First-principles data

At the HSE level, NaLiBa2Bi2 (space group P-6m2) shows a computed least direct gap of 0.98 eV.
At the GGA-PBEsol level, Cd2GeS4 (space group I-42m, #121) shows a volume of 25 Å³ per atom.